Calculated properties

* ilmenite sodium bismuthate, (0001) surface plane: r2SCAN+rVV10 ionisation energy I at the semilocal level 6.07 eV, electron affinity (semilocal DFT) 4.35 eV
* Ca3Mg4Si4 [Cm]: r²SCAN computed VBM–CBM gap 0.00 eV
* YTa6Ru3 [P4/mmm], (001) surface: r²SCAN workfunction 2.39 eV
* Na2MgS2 [P3m1]: r2SCAN+rVV10 ΔH_f -1.38 eV per atom